First-principles data

Within r²SCAN, a near-interface O vacancy with added NH, for a-Al<sub>2</sub>O<sub>3</sub> on a-SiO<sub>2</sub> (1.2 Å from interface 1 on the amorphous Al<sub>2</sub>O<sub>3</sub> side) (remark: one site in one model; shallow levels aren't counted; the passivant doesn't stay bonded at the defect; a charge that is stable in HSE06 wasn't tried in r2SCAN) is found to have a most stable defect charge state with the Fermi energy at the amorphous Al<sub>2</sub>O<sub>3</sub> valence-band edge of 2 e and a stable charge state with the Fermi level at the conduction band minimum of a-Al<sub>2</sub>O<sub>3</sub> of 0.00 e.